First-principles data

With rev-vdW-DF2//r2SCAN+rVV10, we obtain for the etch step (*O)2SiF2 + COF2(g) → (*O)SiF3 + *OCOF (COF2 breaking the Si-O back bond) on amorphous SiO₂ with a surface F coverage of 4.1 nm⁻² (Si site, starting coordination 2 F (1.56, 1.58 Å) + 2 O (1.60, 1.61 Å), rupture of the 1.61 Å bond, lateral cell area 1.45 nm²) (remark: not checked against measurements; one patch of a glass that a learned potential made; one site of one small amorphous model; the surface is metastable, as it has a lower form) an adsorption energy E_ads before reaction (negative = exothermic) of -0.30 eV, an E(product) − E(separated reactants) of -0.09 eV and a reaction energy ΔE at the best site identified (product minus isolated reactants) of -0.40 eV. Calculations on the etch step (*N)SiF3 + H2O(g) → *NH + SiF3(OH)(g) (H2O breaking the last Si-N back bond; once the site has reacted with 2 HF; the site also has a dative bond) on β-Si₃N₄(0001) surface with 6.0 NH₂ and 6.0 NH groups per nm² (1.50 nm² surface cell) with ωB97M-V//r2SCAN+rVV10 with a CCSD(T) cluster correction (remark: not checked against measurements; the reference surface relaxed to a lower form) yield an E_ads before reaction (negative = bound) of -0.52 eV, a reaction energy from the separated reactants to the separated products of -0.26 eV, a reaction energy before product desorption, relative to the separated reactants of -1.00 eV and an energy of the desorbed gaseous product relative to its adsorbed state of 0.74 eV.